Ti2TaNi in P4/mmm, no. 123
functional: DFT-PBEsol
remark: doubtful: it relaxed to a cell whose proportions differ from the given one's by over 8%
mean density of states in a window of roughly ±0.4 eV centred on EF: 1.016 states/eV per atom